formula; symmetry; system; method; remark; result
bare Mo(110) versus amorphous SiO2 with 4.1 OH per nm²; -; "initial uptake of MoCl5 after the inhibitor pinacolborane (100 Pa; a layer with a one-molecule gap in each cell wherever it stays), precursor at 10 Pa"; transition-state theory on r2SCAN+rVV10 (no better than guessing on published processes); "this method missed its lab check on sticking probabilities; first steps on ideal surfaces, not a film's selectivity; one patch of a glass that a learned potential made; the slab has a lower form; this approach missed its lab check on selectivity; uptake on Mo(110) is rough; uptake on SiO2 is rough"; "log10 of the uptake rate on Mo(110) over that on SiO2 (250 °C) 1.0; log10 of the uptake rate on Mo(110) over that on SiO2 (400 °C) 1.8"
gas-phase reaction AlMe2(iPr) → AlMe2 + iPr; -; -; ωB97M(2)//PBE0-D3(BJ); not checked against measurements; bond dissociation enthalpy at 298 K 307.5 kJ/mol
Al₃Sc; #221; one F atom captured by the Sc monovacancy; RPBE on rescaled r2SCAN geometries; not checked against measurements; "log10 of the vacancies per host atom needed to trap half of the F (100 °C) -12.8; log10 of the vacancies per host atom needed to trap half of the F (400 °C) -7.3; log10 of the vacancies per host atom needed to trap half of the F (800 °C) -4.7"
SnCl₃(NiPr₂)⁺ → SnCl₃⁺ + NiPr₂ (gas phase); -; -; ωB97M-V//ωB97X-D3(BJ); "not checked against measurements; the ion is at best metastable"; dissociation energy at 0 K 3.26 eV
NH* on Mo(110); -; -; optB88-vdW//rev-vdW-DF2; the same calculation in rev-vdW-DF2 missed its lab check; formation energy (against NH3(g) and H2(g)) -1.49 eV
Cu; #225; bound vacancy–fluorine pair, F coordinated by 12 Cu; r²SCAN; -; "shortest F-Cu distance 2.24 Å; distance of F from the nearest ideal Cu site (a vacated one) 0.39 Å"
a-InGaZnO₄ obtained at a quenching rate of 270 K ps⁻¹; -; "O atom (bonded to 3 In and 2 Ga; to 3 In and 1 Ga without the defect; 2.82 Å from the defect) at an O vacancy (charge +2; the missing O was bonded to 3 In and 1 Ga; nearest metals In at 2.2 Å, In at 2.3 Å, Ga at 2.3 Å, In at 2.7 Å and In at 3.4 Å)"; r²SCAN; "such values missed their lab check; a learned potential made the glass; the structure isn't a minimum in HSE06"; "quadrupole coupling C_Q of ¹⁷O 3.09 MHz; field-gradient asymmetry η 0.44"
F⁻-induced Ge–Si bond scission in the SiGe model cluster Ge(SiH₃)(OH)₂-SiH₃ in water; -; 4 additional explicit H₂O, etchant at 1 mol L⁻¹, associative reaction path; r2SCAN-D4/SMD//B3LYP-D4; this method missed its lab check; Gibbs energy of the product complex relative to the separated reactants (25 °C) -3.2 kJ/mol